Simulation summary

With DFT (r2SCAN), we obtain for CsBaLuF6 [R3] a volume of 23.1 Å³/atom.

Calculations on TlOBr [R-3m] with r²SCAN+rVV10 yield a volume of 20.4 Å³/atom.

With DFT (r2SCAN), we obtain for LaCuZnAsP [#156] a volume of 20.2 Å³/atom.

With r²SCAN+rVV10, we obtain for MgAl2Te4 [R-3m] a volume of 30.9 Å³/atom.

Calculations on KNa(CN)2 [#166] with r²SCAN+rVV10 yield a volume of 18.9 Å³/atom.

Calculations on La2Lu5Ru2Rh2 [I4/mmm] with DFT (r2SCAN) yield a volume of 22.6 Å³/atom.

Calculations on ZnBeI4 [I-4] with r²SCAN+rVV10 yield a volume of 34.1 Å³/atom.

Calculations on KSc3Bi2Te2 [#166] with DFT-PBEsol yield a volume of 28.7 Å³/atom.

Calculations on Be2Zn2P3 [#166] with DFT (r2SCAN) yield a volume of 16.1 Å³/atom.

Calculations on CaGaBr3 [#161] with optB86b-vdW yield a volume of 32.7 Å³/atom.

With DFT (r2SCAN), we obtain for NaBa2MnH6 [Fm-3m] a volume of 14.2 Å³/atom.

With DFT (r2SCAN), we obtain for Li6O2(O2) [#12] a volume of 8.3 Å³/atom.